Computed values

Formula, System, Theory, Remark, "Initial-state chemical shift of the silicon 2p binding energy for one atom 3.5 Å from the centre of the defect, referenced to the perfect lattice [eV]", "Si 2p binding energy shift from the defect-free crystal in the initial-state approximation, for one atom 3.6 Å from the defect centre (lower value of 2 site types at this distance) [eV]", Initial-state Si 2p core-level binding energy shift relative to the pristine crystal for an atom 3.6 Å from the defect center (higher value of 2 inequivalent site types at that distance) [eV]
4H-silicon carbide, "Si_C–Cl_C, 4H, q = +3, C site (4 × Si at 1.89 Å)", r²SCAN, such values missed their lab check; the frozen core may make Si's shifts 10 to 20% too large, 0.43, 1.34, 1.96